Calculated properties

According to TASK, Pt3Ge2 (No. 63) (remark: not checked against measurements; the lattice has imaginary phonons at 295 K in one or more functionals) has a product of bulk resistivity and electron mean free path for current along a, with constant mean free path of 9.28 ×10⁻¹⁶ Ω m², a ρλ along the b axis at constant λ of 16.2 ×10⁻¹⁶ Ω m², a (ρ₀λ)_c, constant mean free path of 16.4 ×10⁻¹⁶ Ω m² and a directionally averaged resistivity–mean free path product, constant-λ approximation of 13.0 ×10⁻¹⁶ Ω m². At the DFT (r2SCAN) level, C14 YOs2 (No. 194) (remark: not checked against measurements; the phonons aren't converged; the lattice has imaginary phonons at 295 K in one or more functionals) shows a product of bulk resistivity and electron mean free path for current along a, with constant mean free path of 12.7 ×10⁻¹⁶ Ω m², a (ρ₀λ)_c, constant mean free path of 7.81 ×10⁻¹⁶ Ω m² and a directionally averaged resistivity–mean free path product, constant-λ approximation of 10.5 ×10⁻¹⁶ Ω m². At the hybrid DFT (HSE06) level, YCoSi2 (No. 63) (remark: not checked against measurements) shows a product of bulk resistivity and electron mean free path for current along a, with constant mean free path of 11.1 ×10⁻¹⁶ Ω m², a ρλ along the b axis at constant λ of 34.4 ×10⁻¹⁶ Ω m², a (ρ₀λ)_c, constant mean free path of 8.76 ×10⁻¹⁶ Ω m² and a directionally averaged resistivity–mean free path product, constant-λ approximation of 12.9 ×10⁻¹⁶ Ω m². According to hybrid DFT (HSE06), YMg2Cu9 (No. 194) (after r2SCAN structural relaxation) has a product of bulk resistivity and electron mean free path for current along a, with constant mean free path of 18.0 ×10⁻¹⁶ Ω m², a (ρ₀λ)_c, constant mean free path of 9.06 ×10⁻¹⁶ Ω m² and a resistivity × mean free path (constant MFP, based on direction-averaged conductivity) of 13.6 ×10⁻¹⁶ Ω m².